{"compound": "SiO2 (silicon(IV) oxide)", "space_group": "I-42d", "method": "r²SCAN", "energy released on reaction with ice [eV per molecule]": 0.00, "first-step mass uptake from ice [%]": 0.00}
{"compound": "BeV2O4", "space_group": "I41/a", "method": "r2SCAN+U", "remark": "the crystal is unstable", "energy released on reaction with ice [eV per molecule]": 0.68}
{"compound": "Ba2AlNbO6 (barium aluminum niobate)", "space_group": "Fm-3m", "method": "r²SCAN", "remark": "the crystal is unstable", "energy released on reaction with ice [eV per molecule]": 0.87}